Simulation summary

Formula; Case; Theory; Remark; Result
amorphous-phase InGaZnO4; "In atom (bonded to 6 O; 3.42 Å from the defect) at an O vacancy holding two H (charge 0; as two H on metals; the missing O was bonded to 2 In and 1 Zn; nearest metals In at 2.0 Å, In at 2.4 Å, Zn at 3.2 Å, Ga at 3.3 Å and Ga at 3.6 Å)"; LAK on r2SCAN geometries; "such values missed their lab check, which had only other elements; a learned potential made the glass; the sign means little, as η is near 1"; ¹¹⁵In quadrupolar coupling constant C_Q -249 MHz
amorphous In2O3; In atom (bonded to 6 O at 2.08 to 2.27 Å), defect-free, quenched sample 2; r2SCAN with semicore states; "such values missed their lab check, which had only other elements; a learned potential made the glass"; ¹¹⁵In quadrupolar coupling constant C_Q 226 MHz
In-Ga-Zn oxide (amorphous, 10:1:1 metal atomic ratio); "In atom (bonded to 4 O; 3.68 Å from the defect) at interstitial H (charge -1; as H on metal; nearest metals In at 1.8 Å, In at 1.9 Å, Ga at 3.1 Å, Ga at 3.3 Å and In at 3.3 Å)"; LAK on r2SCAN geometries; "such values missed their lab check, which had only other elements; a learned potential made the glass; usually not the lowest form at this charge; includes a lasting rearrangement of the glass"; ¹¹⁵In quadrupolar coupling constant C_Q 161 MHz
In-Ga-Zn oxide (amorphous, 3:1:2 metal atomic ratio); In atom (bonded to 5 O at 2.06 to 2.22 Å), melt-quench model no. 3, without defects; HSE06 on r2SCAN geometries; "such values missed their lab check, which had only other elements; a learned potential made the glass"; ¹¹⁵In quadrupolar coupling constant C_Q 210 MHz
amorphous indium-gallium oxide (1:1 In:Ga); "In atom (neighbours O at 2.13, 2.22, 2.30, 2.36, 2.36 and 2.54 Å; H at 1.95 Å; nearest metal Ga at 3.19 Å; 1.95 Å from the defect) at an O vacancy holding two H (charge 0; as two H on metals; the missing O was bonded to 1 In and 2 Ga; nearest metals Ga at 1.9 Å, Ga at 2.0 Å, In at 2.2 Å, In at 3.2 Å and Ga at 3.2 Å)"; LAK on r2SCAN geometries; "such values missed their lab check, which had only other elements; a learned potential made the glass"; "¹¹⁵In quadrupolar coupling constant C_Q -194 MHz; electric-field-gradient (EFG) asymmetry η 0.27"
In-Ga-Zn oxide (amorphous, 4:2:3 metal atomic ratio); "In atom (neighbours O at 2.01, 2.08, 2.23 and 2.31 Å; H at 1.84 Å; nearest metal Ga at 3.10 Å; 1.84 Å from the defect) at an O vacancy holding two H (charge +2; as one H on metal and a hydroxyl; the missing O was bonded to 3 In; nearest metals In at 2.0 Å, In at 2.2 Å, In at 2.2 Å, Ga at 3.0 Å and Zn at 3.1 Å)"; r²SCAN; "such values missed their lab check, which had only other elements; a learned potential made the glass"; "¹¹⁵In quadrupolar coupling constant C_Q 305 MHz; electric-field-gradient (EFG) asymmetry η 0.87"